compound; symmetry; case; functional; remark; result
Ga₂AlB₃N₂P₄; Cm, no. 8; -0.75% biaxial strain in the (001) plane; GLLB-SC; -; calculated Eg 0.44 eV
CdSnO₃; R3c, no. 161; -; MACE-MPA-0 (machine-learned potential); -; "G_Hill 66.92 GPa; Hill-averaged Young's modulus 174.3 GPa; c11 273.7 GPa; c12 130.4 GPa; c13 96.55 GPa; c33 176.0 GPa"
Cu₆SnMoSe₄S₄; Imm2, no. 44; -; DFT (r2SCAN); -; lowest optical phonon frequency at Γ (imaginary shown as negative) 48.84 cm⁻¹
TaW₂B₆; R3̄m, no. 166; -0.5% uniaxial strain along [11-20]; PET-OMAD-S (machine-learned potential); -; volume per atom 8.8 Å3/atom
Nb2CrCu; Fm-3m; -; DFT (r2SCAN); -; formation energy from the elements 0.21 eV/atom
Lu₂In; P6₃/mmc, no. 194; -; DFT-PBEsol; -; room-temperature resistivity 72.7 μΩ cm
SrSnF₆; P312, no. 149; +3.6% shear strain between [11-20] and [1-100]; r2SCANh; -; calculated direct gap Eg,dir 7.704 eV
MgSc2CSn; P4/mmm; -; hybrid DFT (HSE06); -; "c33 187.1 GPa; c44 85.17 GPa; Poisson's ratio (Hill) 0.165; speed of sound (longitudinal, polycrystalline) 6.891 km/s; transverse acoustic velocity vT in polycrystalline form 4.366 km/s; Debye temperature from elastic constants 545.4 K"
TiW3CN3; P-6m2; -; DFT-PBEsol; without LO-TO splitting; top zone-centre optical mode 689 cm⁻¹
Ru2Pt; C2/c; -; DFT (r2SCAN); -; "theoretical density 15.64 g/cm3; mean distance to the closest neighbouring atom 2.674 Å; a 8.185 Å; lattice parameter b 4.725 Å; cell length c 5.162 Å; interaxial angle β in the conventional cell 122.3 °"
Sn₇Ge₆Pb₂Si; Pm, no. 6; -; hybrid DFT (HSE06); -; formation energy from the elements 0.12 eV/atom
Ti2Ga3N5; Imm2; on the lattice of Sc2Ga3N5; PET-MAD-S 1.6 (machine-learned potential); -; lowest optical phonon frequency at Γ (imaginary shown as negative) 130.9 cm⁻¹
NaTlSeS2; Cc; -; DFT (r2SCAN); -; volume per atom 27.4 Å3/atom
Au₃InBi₂; I4/mmm, no. 139; -; r2SCAN+SOC; doubtful; N(E) within ~0.2 eV of EF 0.476 states/eV per atom
Nb₃Cu; Cmmm, no. 65; -; DFT (r2SCAN); without LO-TO splitting; top zone-centre optical mode 222 cm⁻¹
AuBiW₂O₈; P1̄, no. 2; -; DFT-PBEsol; -; Debye temperature from elastic constants 292.1 K